Simulation summary

Crystal & Functional & Remark & Result \\
\hline
V_Se–Mo_Se vacancy–substitution complex, coplanar, in isolated monolayer 2H-MoSe2 & hybrid DFT (HSE06) & - & most stable charge state for EF at midgap 0.00 e; stable charge state, max. 1 e; lowest accessible stable charge state q -1 e \\
adatom of H on free-standing pentagonal monolayer PdS2 & dielectric-dependent range-separated hybrid r²SCAN & - & most stable charge state for EF at midgap 0.00 e; stable charge state, max. 1 e; lowest accessible stable charge state q -1 e \\
a vacancy of Mo in free-standing monolayer MoS2 (2H) under 4% biaxial tension & hybrid DFT (HSE06) & a charge is only barely stable & most stable charge state for EF at midgap 0.00 e; stable charge state, max. 1 e; lowest accessible stable charge state q -1 e \\
Ni on Hf's site in free-standing monolayer 1T-HfS2 & hybrid DFT (HSE06) & - & most stable charge state for EF at midgap -1 e; stable charge state, max. 1 e; lowest accessible stable charge state q -2 e \\
Mo_Te/V_Te complex (vacancy on the opposite side of the layer) in free-standing monolayer 2H-MoTe2 & hybrid DFT (HSE06) & - & most stable charge state for EF at midgap 0.00 e; stable charge state, max. 1 e; lowest accessible stable charge state q -2 e \\
Cu on B's site in free-standing monolayer h-BN & rev-vdW-DF2 & - & most stable charge state for EF at midgap 0.00 e \\
a vacancy of Sn in free-standing monolayer SnSe (puckered) & dielectric-dependent range-separated hybrid r²SCAN & a charge is only barely stable & most stable charge state for EF at midgap -2 e; stable charge state, max. 2 e; lowest accessible stable charge state q -2 e \\
substitutional O on the Se site in freestanding 1T-ZrSe2 monolayer & rev-vdW-DF2 & - & most stable charge state for EF at midgap 0.00 e \\
N_S + N_S (top–bottom nearest neighbors) in WS2 (2H, free-standing monolayer) & hybrid DFT (HSE06) & - & most stable charge state for EF at midgap 0.00 e; stable charge state, max. 0.00 e; lowest accessible stable charge state q -2 e \\
free-standing pentagonal PdSe2 ML with Ag on one Pd site & r²SCAN+rVV10 & - & most stable charge state for EF at midgap 0.00 e \\
substitutional N on the S site in freestanding 1T-ZrS2 monolayer & r²SCAN+rVV10 & - & most stable charge state for EF at midgap -1 e \\
O substitutional at the S site of freestanding single-layer GaS & r²SCAN+rVV10 & - & most stable charge state for EF at midgap 0.00 e \\
substitutional Al on the W site in freestanding 2H-WSe2 monolayer & r²SCAN+rVV10 & - & most stable charge state for EF at midgap 0.00 e \\
Ga adsorbed on free-standing single-layer GaTe & dielectric-dependent range-separated hybrid r²SCAN & - & most stable charge state for EF at midgap 1 e; stable charge state, max. 1 e; lowest accessible stable charge state q -1 e \\
substitutional O on the S site in freestanding 1T-PtS2 monolayer & dielectric-dependent range-separated hybrid r²SCAN & - & most stable charge state for EF at midgap 0.00 e; stable charge state, max. 1 e; lowest accessible stable charge state q -1 e \\
Se on Mo's site in free-standing monolayer MoSSe (Janus 2H) & r²SCAN+rVV10 & - & most stable charge state for EF at midgap 0.00 e \\